First-principles data

[GLLB-SC] Hg2Be3Se3Te2 (No. 8), +1% strain applied along the [010] axis: calculated band gap Eg = 1.19 eV
[DFT (PBEsol)] CdPbF6 (No. 148), P = 6 GPa: calculated band gap Eg = 2.34 eV